Computed values

We ran r²SCAN on PtNi₂Sc₆ (Immm) and found that its Fermi-level DOS including spin-orbit effects is 0.93 per eV per atom and its cohesive energy per atom with spin-orbit coupling (SOC) is 4.81 eV/atom.

We ran r²SCAN on Hf₂Se₃ (C2/m) and found that its Fermi-level DOS including spin-orbit effects is 0.44 per eV per atom.

We ran r²SCAN on PaPt₃Cs₂O₁₂ (R3̄m) and found that its Fermi-level DOS including spin-orbit effects is 0.46 per eV per atom.

We ran r²SCAN on ZnIr₂Ca₂ (C2/c) and found that its Fermi-level DOS including spin-orbit effects is 0.56 per eV per atom and its cohesive energy per atom with spin-orbit coupling (SOC) is 4.12 eV/atom.

We ran r²SCAN on Pt₃TaY₂Si₄ (P4̄m2) and found that its Fermi-level DOS including spin-orbit effects is 0.38 per eV per atom and its cohesive energy per atom with spin-orbit coupling (SOC) is 5.99 eV/atom.

When SnRh₄Y (F4̄3m) is calculated with r²SCAN, the Fermi-level DOS including spin-orbit effects is 0.81 per eV per atom.

We ran r²SCAN on Pt₂Pd₂Sr₂P₃ (I4̄m2) and found that its Fermi-level DOS including spin-orbit effects is 0.35 per eV per atom.

We ran r²SCAN on Au₂PdCa₈ (C2/m) and found that its Fermi-level DOS including spin-orbit effects is 0.64 per eV per atom.